Calculated properties

the learned potential PET-OMATPES, at its own relaxed structure and not DFT's gives cubic Ta₆Ni₆Os₈Be₉ (space group Fm3̄m) a MLIP-relaxed volume of 12.26 Å3/atom, a MLIP formation energy (MLIP-relaxed structures) of -0.266 eV/atom and a MLIP energy above competing phases (MLIP-relaxed structures) of 205 meV atom⁻¹. the learned potential PET-OMATPES, at its own relaxed structure and not DFT's predicts that CsYFe2O8 (space group P-3m1) has a MLIP-relaxed volume of 19.37 Å3/atom, a MLIP formation energy (MLIP-relaxed structures) of -1.662 eV/atom and a MLIP energy above competing phases (MLIP-relaxed structures) of 121 meV atom⁻¹. the learned potential PET-OMATPES, at its own relaxed structure and not DFT's predicts that orthorhombic Ti₂MnN (space group Cmcm) has a MLIP-relaxed volume of 13.07 Å3/atom, a MLIP formation energy (MLIP-relaxed structures) of -1.052 eV/atom and a MLIP energy above competing phases (MLIP-relaxed structures) of 55 meV atom⁻¹. the learned potential PET-OMATPES, at its own relaxed structure and not DFT's predicts that KV3As5 (space group P6/mmm) has a MLIP-relaxed volume of 21.81 Å3/atom, a MLIP formation energy (MLIP-relaxed structures) of -0.465 eV/atom and a MLIP energy above competing phases (MLIP-relaxed structures) of 122 meV atom⁻¹.